Calculated properties

With DFT (r2SCAN), we obtain for orthorhombic Pm(SeO3)Cl (Pnma) a volume of 19.9 Å³ per atom.
With DFT (r2SCAN), we obtain for La3AgAl3 (C2/m) a states at the Fermi level per eV per atom of its element (La 5d) of 0.78, a states at the Fermi level per eV per atom of its element (La 4f) of 0.095, a states at the Fermi level per eV per atom of its element (Ag 4d) of 0.060 and a states at the Fermi level per eV per atom of its element (Al 3p) of 0.43.
Calculations on tetragonal SrMg4Pd2 (P42/mnm) with DFT (r2SCAN) (remark: metallic, and in good metals electrons carry most of the heat) yield a bulk over shear modulus of 2.39, a longitudinal sound speed of 4.43 km/s, a transverse sound speed of 2.30 km/s, a mean sound speed of 2.57 km/s, a Debye temperature of 273 K and a minimum lattice thermal conductivity of 0.64 W/(m K).
Calculations on YNi6Al6 (Immm) with DFT (r2SCAN) yield a volume of 13.3 Å³ per atom.
Calculations on hexagonal zirconium(IV) selenide (P-6m2) with r2SCAN+rVV10 yield an electron mass (in the ab plane) of 1.6 m_e.
Calculations on monoclinic Li4ZnReO6 (C2) with DFT (r2SCAN) yield an energy above hull of 56 meV/atom, a cohesive energy of 4.67 eV/atom, a density of 5.74 g/cm³ and a formation energy with spin-orbit coupling of -1.972 eV/atom.
With DFT (r2SCAN), we obtain for Ti2WP2 (P4/mbm) a field gradient Vzz (Ti) of 1.58 ×10²¹ V/m², a field gradient's asymmetry (Ti) of 0.07, a quadrupole coupling size (Ti) of 9.44 MHz, a highest NQR line (Ti) of 2.02 MHz, a field gradient Vzz (W) of 0.20 ×10²¹ V/m² and a field gradient's asymmetry (W) of 0.00.
Calculations on hexagonal Zr5Sb3O (P63/mcm) with DFT (r2SCAN) yield a formation energy of -1.22 eV per atom.
Calculations on Tl2(C2H2O4)(C2O4) (P21/c) with r2SCAN+rVV10 yield a distance to the next valence band of 0.00 eV.
With r2SCAN+rVV10, we obtain for rhombohedral SrTiSb2 (R-3m) a formation energy of -0.81 eV per atom.
Calculations on tetragonal Zr2Co2Au (P4/mbm) with DFT (r2SCAN) yield a nearest neighbours (Co–Co) of 2.35 Å, a nearest neighbours (Zr–Co) of 2.62 Å and a nearest neighbours (Co–Au) of 2.82 Å.
With r2SCAN+U, we obtain for Y2FeRuO7 (Imma) a field gradient Vzz (Fe) of 5.22 ×10²¹ V/m², a field gradient's asymmetry (Fe) of 0.86, a field gradient Vzz (Ru) of 9.36 ×10²¹ V/m², a field gradient's asymmetry (Ru) of 0.54, a quadrupole coupling size (Ru) of 104 MHz and a highest NQR line (Ru) of 29.7 MHz.